Calculated properties

Zn2SSe [P3m1] by PBEsol => theoretical band gap 1.47 eV
Ga2Al3Bi5 [I-4m2] by PBEsol => shear modulus (Hill average) 21.18 GPa, Young's modulus (Hill average) 54.49 GPa, elastic constant C11 73.87 GPa, elastic constant C12 21.71 GPa, elastic constant C13 32.54 GPa, elastic constant C33 61.28 GPa
NiCo2Si2 [P3m1] by OFR2 => density of states within about 0.2 eV of the Fermi level 0.748 states/eV per atom
AgNiP [F-43m] by r²SCAN => formation energy 0.08 eV per atom
Ir2Si [Fm-3m] by PBEsol (remark: without LO-TO splitting) => highest zone-center phonon 393 cm⁻¹
Na2HfCl2Br4 [C2/m] by PBEsol (remark: without LO-TO splitting) => highest zone-center phonon 287 cm⁻¹
Cu2InBSe4 [I-4] by HSE06 => theoretical band gap 1.77 eV
MgCu2O4 [I4_1/a] by PBEsol (remark: without LO-TO splitting) => highest zone-center phonon 694 cm⁻¹